Relaxed structures from a DFT study of the Ga vacancy at the perfect basal screw dislocation in GaN (P63mc)

They can include metastable forms and reference structures, such as a clean host or a free molecule. Learned potentials proposed many of the starting structures, and made any amorphous part.

The defect in the dipole's cell (Ga287N288, charge -2), relaxed in r2SCAN:
575
Lattice="16.6421 -15.5336 1.5917 16.5744 15.5336 -1.592 0 0 12.7345" pbc="T T T"
Ga 10.367 8.065 -0.581
Ga 21.434 8.081 -0.583
N 12.211 7.44 -0.453
N 21.437 10.037 -0.527
Ga 12.215 5.493 -0.414
Ga 17.726 5.516 -0.382
N 17.732 7.465 -0.443
Ga 15.892 8.095 -0.406
N 15.898 10.044 -0.383
Ga 12.213 10.665 -0.434
Ga 17.736 10.683 -0.402
N 15.891 4.871 -0.342
N 17.735 12.633 -0.314
Ga 15.896 13.269 -0.264
N 12.198 2.261 -0.2
N 17.703 2.286 -0.221
Ga 15.874 2.921 -0.192
N 21.38 -0.305 0.035
N 15.891 -0.317 0.104
Ga 17.707 0.339 0.053
Ga 12.233 0.316 0.161
N 3.862 2.277 0.223
Ga 29.729 2.909 0.206
N 17.759 -2.899 0.319
Ga 15.923 -2.266 0.282
N 26.001 2.23 0.347
N 12.241 -2.921 0.371
Ga 21.486 -2.254 0.434
N 10.426 -0.327 0.361
Ga 10.41 -2.27 0.511
N 10.4 -5.506 0.62
Ga 7.607 2.904 0.576
N 7.608 4.853 0.638
Ga 26.037 5.474 0.562
Ga 24.19 2.867 0.747
Ga 23.315 -4.833 0.769
N 24.2 4.825 0.819
Ga 24.197 8.073 0.805
Ga 6.7 -4.852 0.897
N 6.69 -2.897 0.942
N 23.31 -2.879 0.852
N 27.025 -5.528 1.024
Ga 9.438 5.486 0.986
N 9.428 7.436 0.997
N 20.495 7.473 1.027
Ga 20.487 5.53 1.088
Ga 13.131 8.085 1.146
Ga 18.656 8.101 1.142
Ga 20.505 10.676 1.085
Ga 4.856 -2.271 1.164
Ga 27.029 -2.283 1.199
N 9.39 2.245 1.241
N 20.449 2.301 1.223
N 13.141 4.857 1.197
N 18.65 4.887 1.212
Ga 14.974 5.505 1.243
N 14.973 7.455 1.187
N 13.139 10.033 1.162
N 18.662 10.049 1.177
Ga 14.974 10.679 1.215
N 28.871 -2.923 1.279
Ga 6.645 0.352 1.314
Ga 18.622 2.938 1.342
N 14.978 12.628 1.316
Ga 18.661 13.269 1.284
N 4.841 -0.321 1.396
N 27.066 -0.338 1.43
N 14.961 2.273 1.422
Ga 13.128 2.91 1.381
N 32.541 -0.315 1.503
Ga 1.152 0.332 1.503
Ga 28.865 0.316 1.505
Ga 20.448 0.367 1.578
N 14.999 -13.257 1.742
N 18.651 -0.308 1.653
Ga 14.989 0.325 1.684
Ga 18.684 -12.605 1.769
N 13.168 -0.324 1.768
N 28.808 2.269 1.794
N 18.699 -10.655 1.925
Ga 15.006 -10.029 1.92
N 15.004 -2.907 1.892
Ga 13.166 -2.272 1.935
Ga 18.696 -2.258 1.895
Ga 9.441 0.316 1.944
Ga 4.795 2.93 1.854
Ga 26.963 2.899 1.929
N 13.17 -10.673 1.971
Ga 20.535 -10.01 2.019
N 15.004 -8.078 1.989
Ga 13.161 -7.451 2.041
Ga 18.697 -7.426 2.021
N 18.701 -5.477 2.006
Ga 15.006 -4.856 1.983
N 20.538 -2.879 2.037
N 6.587 2.241 2.039
N 20.534 -8.062 2.124
N 13.169 -5.501 2.054
Ga 20.544 -4.833 2.1
N 9.461 -2.911 2.142
N 26.98 4.851 2.123
N 9.46 -8.101 2.191
Ga 9.469 -4.862 2.224
Ga 6.66 5.492 2.221
Ga 24.234 -7.439 2.362
N 24.245 -5.483 2.383
N 23.184 2.331 2.443
Ga 23.274 5.478 2.439
N 23.269 7.439 2.415
N 7.632 -5.502 2.462
Ga 7.64 -2.258 2.523
Ga 24.299 -2.292 2.519
Ga 26.1 -4.887 2.61
N 10.383 4.846 2.613
Ga 10.367 8.069 2.606
Ga 21.433 8.09 2.607
N 7.689 -0.317 2.746
N 21.415 4.908 2.677
N 12.21 7.441 2.73
N 17.734 7.464 2.742
N 21.436 10.043 2.658
N 26.124 -2.961 2.754
N 3.922 -2.904 2.755
Ga 10.37 2.902 2.831
Ga 21.367 2.977 2.77
N 15.897 4.869 2.843
Ga 12.215 5.494 2.769
Ga 17.732 5.515 2.807
Ga 15.894 8.095 2.778
N 15.9 10.044 2.8
Ga 12.211 10.67 2.753
Ga 17.738 10.684 2.782
Ga 29.779 -2.271 2.897
N 24.507 -0.471 2.86
Ga 23.04 0.503 2.929
N 17.738 12.634 2.869
Ga 15.9 13.269 2.92
Ga 3.905 0.342 3.037
N 12.198 2.26 2.982
N 17.72 2.283 2.969
Ga 15.887 2.917 2.996
N 2.083 -0.315 3.065
N 29.791 -0.32 3.088
Ga 26.152 0.327 3.092
Ga 31.615 0.326 3.115
N 21.375 -0.297 3.236
Ga 17.766 0.336 3.246
N 17.759 -13.255 3.336
Ga 15.925 -12.615 3.345
N 15.932 -0.311 3.287
Ga 12.233 0.316 3.342
N 3.86 2.277 3.404
Ga 29.746 2.914 3.388
N 15.936 -10.664 3.499
Ga 17.771 -10.017 3.519
N 17.77 -2.889 3.5
Ga 15.931 -2.262 3.465
N 10.425 -0.326 3.542
N 26.033 2.27 3.542
N 21.461 -10.654 3.61
Ga 12.24 -10.038 3.582
N 12.235 -8.085 3.64
N 17.77 -8.068 3.602
Ga 15.93 -7.437 3.58
N 15.935 -5.487 3.577
Ga 12.241 -4.866 3.649
Ga 17.775 -4.84 3.586
N 12.242 -2.919 3.552
Ga 21.49 -2.247 3.637
Ga 21.466 -7.424 3.733
N 21.475 -5.47 3.718
Ga 10.41 -2.269 3.692
Ga 26.045 5.494 3.748
Ga 10.393 -7.453 3.768
N 10.402 -5.5 3.802
Ga 7.606 2.902 3.759
N 7.608 4.852 3.821
N 23.297 -8.09 3.923
Ga 23.316 -4.83 3.974
Ga 24.206 2.878 4.016
N 24.213 4.848 4.014
Ga 24.202 8.093 3.988
Ga 6.7 -4.849 4.078
N 6.689 -2.895 4.123
N 23.306 -2.87 4.089
N 27.024 -5.522 4.213
Ga 9.44 5.481 4.17
N 9.432 7.428 4.18
N 20.496 7.472 4.214
Ga 4.855 -2.271 4.346
Ga 20.492 5.526 4.286
Ga 13.132 8.085 4.329
Ga 18.657 8.1 4.326
N 13.142 10.032 4.343
Ga 20.505 10.681 4.269
Ga 27.019 -2.275 4.393
N 9.389 2.244 4.424
N 20.475 2.294 4.42
N 13.14 4.857 4.38
N 18.657 4.88 4.399
Ga 14.973 5.504 4.424
N 14.973 7.454 4.369
N 18.663 10.049 4.361
Ga 14.976 10.678 4.398
N 28.863 -2.915 4.469
Ga 6.643 0.352 4.496
Ga 18.646 2.926 4.538
N 14.985 12.626 4.499
Ga 18.662 13.27 4.468
N 4.839 -0.32 4.577
N 14.958 2.272 4.599
Ga 13.126 2.91 4.562
N 27.068 -0.323 4.671
N 32.551 -0.315 4.682
Ga 1.159 0.333 4.684
Ga 28.885 0.321 4.715
N 15.008 -13.258 4.925
Ga 18.68 -12.607 4.949
N 13.169 -0.323 4.944
N 18.713 -0.296 4.861
Ga 14.993 0.324 4.856
Ga 20.557 0.366 4.873
N 28.838 2.274 4.98
Ga 4.794 2.929 5.037
N 18.694 -10.657 5.105
Ga 15.012 -10.027 5.101
N 15.004 -2.907 5.07
Ga 13.168 -2.272 5.116
Ga 18.699 -2.247 5.086
Ga 9.44 0.315 5.126
Ga 27.01 2.929 5.109
N 13.177 -10.669 5.151
Ga 20.532 -10.017 5.199
N 15.008 -8.077 5.17
Ga 13.167 -7.444 5.223
Ga 18.695 -7.428 5.202
N 13.17 -5.496 5.236
N 18.7 -5.478 5.187
Ga 15.008 -4.855 5.164
N 20.532 -2.869 5.226
N 6.586 2.241 5.222
N 20.529 -8.072 5.301
Ga 20.54 -4.829 5.29
N 9.462 -2.905 5.324
N 27.001 4.877 5.304
N 9.464 -8.083 5.375
Ga 9.472 -4.854 5.406
Ga 6.66 5.488 5.406
Ga 24.237 -7.46 5.541
N 7.634 -5.487 5.645
N 24.252 -5.515 5.557
Ga 23.273 5.522 5.612
N 23.266 7.471 5.595
Ga 7.639 -2.257 5.706
N 23.239 2.259 5.661
Ga 26.089 -4.876 5.794
Ga 24.275 -2.243 5.776
N 10.383 4.843 5.797
Ga 10.365 8.072 5.787
Ga 21.428 8.1 5.792
N 21.434 10.05 5.843
N 3.923 -2.901 5.938
N 26.101 -2.939 5.942
N 7.687 -0.317 5.929
N 21.433 4.897 5.862
N 12.209 7.442 5.913
N 17.733 7.462 5.924
Ga 12.213 10.665 5.935
Ga 10.37 2.9 6.014
Ga 21.438 2.941 5.956
N 15.893 4.869 6.025
Ga 12.213 5.494 5.951
Ga 17.73 5.511 5.989
Ga 15.894 8.093 5.961
N 15.902 10.042 5.983
Ga 17.739 10.683 5.966
Ga 29.788 -2.269 6.084
N 17.704 2.28 6.142
N 17.742 12.633 6.054
Ga 15.904 13.269 6.105
N 2.085 -0.314 6.249
Ga 3.907 0.343 6.221
N 12.197 2.259 6.163
Ga 15.879 2.918 6.174
N 29.828 -0.321 6.275
Ga 31.639 0.328 6.299
Ga 26.236 0.359 6.329
Ga 17.746 0.334 6.414
N 17.762 -13.255 6.52
Ga 15.93 -12.613 6.53
N 15.915 -0.315 6.459
N 21.476 -0.283 6.54
Ga 12.232 0.314 6.521
Ga 15.927 -2.264 6.646
N 3.861 2.277 6.589
Ga 29.757 2.92 6.582
N 15.936 -10.662 6.683
Ga 17.772 -10.019 6.702
N 12.243 -2.917 6.734
N 17.759 -2.9 6.676
N 24.571 -0.466 6.674
N 10.424 -0.326 6.724
N 26.086 2.302 6.707
N 21.458 -10.655 6.794
Ga 12.258 -10.025 6.764
N 12.244 -8.075 6.822
N 17.77 -8.071 6.785
Ga 15.93 -7.438 6.764
N 15.931 -5.49 6.76
Ga 12.244 -4.863 6.833
Ga 17.771 -4.847 6.768
Ga 21.479 -2.244 6.836
Ga 21.457 -7.448 6.914
N 21.455 -5.507 6.895
Ga 10.41 -2.269 6.876
Ga 7.606 2.901 6.943
Ga 26.085 5.526 6.933
Ga 10.403 -7.439 6.95
N 10.404 -5.49 6.985
N 7.608 4.85 7.006
N 23.297 -8.096 7.108
Ga 23.295 -4.893 7.129
Ga 24.28 3.032 7.074
N 23.25 -2.981 7.214
Ga 23.091 0.651 7.173
N 24.247 4.949 7.174
Ga 24.205 8.086 7.179
Ga 6.701 -4.848 7.265
N 6.69 -2.894 7.309
N 27.021 -5.517 7.391
Ga 9.44 5.48 7.352
N 9.432 7.428 7.361
N 20.495 7.464 7.395
Ga 4.856 -2.27 7.531
Ga 20.494 5.511 7.461
Ga 13.132 8.083 7.512
Ga 18.658 8.097 7.509
N 13.143 10.029 7.526
N 18.664 10.047 7.545
Ga 20.504 10.682 7.455
Ga 27.038 -2.265 7.579
N 9.39 2.243 7.608
N 20.43 2.258 7.579
N 13.138 4.857 7.562
N 18.651 4.878 7.58
Ga 14.971 5.504 7.607
N 14.973 7.453 7.553
Ga 14.977 10.676 7.581
N 28.875 -2.926 7.65
Ga 6.644 0.352 7.681
Ga 13.123 2.909 7.744
Ga 18.632 2.922 7.709
N 14.99 12.623 7.682
Ga 18.663 13.27 7.654
N 4.839 -0.32 7.762
N 27.177 -0.334 7.847
N 14.953 2.27 7.781
N 32.561 -0.315 7.871
Ga 1.165 0.333 7.871
Ga 28.937 0.326 7.912
N 18.621 -0.322 8.034
Ga 14.982 0.321 8.033
N 15.019 -13.255 8.113
Ga 18.682 -12.607 8.134
N 13.161 -0.325 8.126
Ga 20.454 0.305 8.084
N 28.848 2.277 8.173
Ga 4.795 2.929 8.222
N 13.18 -10.665 8.34
N 18.694 -10.658 8.29
Ga 15.015 -10.026 8.289
Ga 15.007 -4.857 8.349
N 15.002 -2.91 8.253
Ga 13.166 -2.272 8.3
Ga 18.685 -2.267 8.267
N 24.402 -0.464 8.301
Ga 9.441 0.315 8.31
Ga 27.002 2.895 8.316
Ga 20.532 -10.019 8.387
N 15.008 -8.077 8.356
Ga 13.167 -7.446 8.412
Ga 18.692 -7.433 8.388
N 13.168 -5.497 8.422
N 18.691 -5.488 8.372
N 20.509 -2.907 8.398
N 6.587 2.24 8.407
N 20.528 -8.075 8.492
Ga 20.535 -4.843 8.467
N 9.463 -2.907 8.509
N 26.994 4.849 8.5
N 9.48 -8.062 8.558
Ga 9.473 -4.858 8.594
N 23.209 2.287 8.555
Ga 6.661 5.489 8.591
Ga 24.236 -7.458 8.729
N 24.247 -5.513 8.74
N 7.634 -5.491 8.833
Ga 24.216 -2.304 8.807
Ga 23.269 5.487 8.804
N 23.265 7.448 8.784
Ga 7.64 -2.258 8.891
Ga 26.086 -4.873 8.973
N 10.382 4.845 8.981
N 21.424 4.87 9.038
Ga 10.366 8.068 8.967
Ga 21.43 8.091 8.972
N 21.435 10.044 9.025
N 3.924 -2.9 9.124
N 26.083 -2.936 9.113
N 7.688 -0.317 9.114
Ga 21.423 2.897 9.082
Ga 12.213 5.493 9.135
N 12.209 7.441 9.097
N 17.731 7.463 9.107
Ga 15.892 8.094 9.144
Ga 12.212 10.665 9.115
Ga 17.739 10.682 9.149
Ga 10.37 2.901 9.199
N 15.889 4.869 9.208
Ga 17.725 5.513 9.167
N 15.901 10.042 9.168
N 17.741 12.631 9.238
Ga 29.792 -2.274 9.265
N 12.197 2.259 9.348
N 17.693 2.276 9.325
Ga 15.903 13.267 9.289
N 2.087 -0.314 9.437
Ga 3.908 0.342 9.408
Ga 26.026 0.251 9.364
Ga 15.87 2.918 9.356
N 29.849 -0.33 9.471
Ga 31.649 0.327 9.492
N 15.883 -0.321 9.647
Ga 17.702 0.327 9.594
N 17.766 -13.254 9.707
Ga 15.934 -12.612 9.719
N 21.367 -0.328 9.666
Ga 12.231 0.314 9.706
Ga 15.92 -2.269 9.832
N 3.863 2.277 9.775
Ga 29.754 2.915 9.774
N 15.937 -10.663 9.871
Ga 17.773 -10.02 9.889
N 15.928 -5.492 9.946
N 12.242 -2.919 9.919
N 17.753 -2.905 9.868
N 10.424 -0.327 9.909
N 25.997 2.201 9.867
N 21.46 -10.656 9.98
Ga 12.252 -10.037 9.958
N 12.241 -8.085 10.01
N 17.769 -8.072 9.973
Ga 15.929 -7.44 9.95
Ga 12.243 -4.865 10.02
Ga 17.769 -4.851 9.952
Ga 21.459 -2.202 9.99
Ga 10.4 -7.448 10.148
Ga 21.464 -7.436 10.098
N 21.467 -5.491 10.079
Ga 10.41 -2.27 10.061
Ga 7.607 2.903 10.128
Ga 26.026 5.462 10.114
N 10.403 -5.497 10.176
Ga 24.15 2.776 10.18
N 7.608 4.852 10.191
N 23.298 -8.095 10.294
Ga 23.303 -4.842 10.305
N 24.197 4.781 10.347
Ga 6.7 -4.85 10.449
N 23.282 -2.895 10.377
Ga 24.199 8.08 10.361
N 6.69 -2.896 10.493
Ga 9.439 5.484 10.536
N 9.429 7.434 10.544
N 27.022 -5.523 10.569
Ga 20.488 5.509 10.627
N 20.494 7.462 10.574
Ga 20.505 10.677 10.638
Ga 4.856 -2.271 10.716
Ga 27.025 -2.277 10.743
N 13.138 4.856 10.747
N 14.972 7.454 10.737
Ga 13.131 8.084 10.696
Ga 18.657 8.096 10.692
N 13.14 10.03 10.71
N 18.663 10.046 10.729
N 28.869 -2.926 10.826
N 9.391 2.244 10.793
N 20.433 2.294 10.754
N 18.644 4.886 10.761
Ga 14.971 5.505 10.791
Ga 14.974 10.678 10.764
Ga 18.662 13.269 10.837
N 4.841 -0.321 10.948
N 27.07 -0.339 10.936
Ga 6.645 0.352 10.865
Ga 13.123 2.91 10.93
Ga 18.618 2.935 10.881
N 14.98 12.626 10.864
Ga 28.863 0.312 11.045
N 14.953 2.271 10.97
N 32.562 -0.318 11.064
Ga 1.164 0.333 11.06
Ga 20.391 0.341 11.098
N 18.588 -0.316 11.222
Ga 14.976 0.322 11.226
N 15.019 -13.256 11.301
Ga 18.684 -12.606 11.32
N 13.157 -0.325 11.315
N 28.799 2.266 11.342
N 14.999 -2.91 11.442
Ga 18.687 -2.263 11.448
Ga 4.796 2.932 11.406
N 13.18 -10.671 11.53
N 18.697 -10.656 11.476
Ga 15.014 -10.028 11.476
N 15.007 -8.078 11.542
Ga 15.005 -4.859 11.535
Ga 13.164 -2.273 11.486
Ga 9.443 0.315 11.495
Ga 26.938 2.868 11.47
Ga 20.534 -10.013 11.571
Ga 13.164 -7.452 11.598
Ga 18.695 -7.431 11.572
N 13.168 -5.502 11.608
N 18.695 -5.485 11.557
Ga 20.538 -4.838 11.648
N 20.521 -2.899 11.591
N 6.588 2.24 11.591
N 9.458 -8.106 11.742
N 20.532 -8.067 11.676
N 9.462 -2.908 11.694
N 26.971 4.828 11.673
Ga 9.47 -4.858 11.778
Ga 6.662 5.496 11.774
Ga 24.234 -7.443 11.91
N 24.245 -5.49 11.921
N 24.509 -0.453 11.902
N 23.163 2.32 11.924
N 7.633 -5.498 12.016
Ga 24.293 -2.304 12.004
Ga 23.273 5.453 11.967
N 23.269 7.422 11.961
Ga 7.64 -2.258 12.075
Ga 22.983 0.442 12.093
Ga 26.098 -4.887 12.157
N 10.382 4.848 12.165
N 21.41 4.898 12.224
N 26.121 -2.961 12.301
N 3.923 -2.904 12.308
N 7.689 -0.317 12.298
Ga 21.351 2.964 12.291
Ga 29.78 -2.271 12.442
Ga 10.37 2.904 12.383
N 2.087 -0.316 12.623
N 29.796 -0.322 12.628
Ga 3.908 0.343 12.591
Ga 26.093 0.277 12.591
Ga 31.615 0.325 12.663
N 17.765 -13.254 12.892
Ga 15.933 -12.613 12.905
N 15.939 -10.663 13.056
Ga 12.231 -10.047 13.134
Ga 17.774 -10.017 13.073
Ga 15.93 -7.439 13.134
N 15.931 -5.49 13.13
Ga 17.772 -4.847 13.136
N 21.462 -10.651 13.164
N 12.232 -8.092 13.192
N 17.77 -8.069 13.157
Ga 12.239 -4.869 13.202
Ga 10.389 -7.461 13.321
Ga 21.467 -7.427 13.283
N 21.475 -5.478 13.266
N 23.301 -8.085 13.477
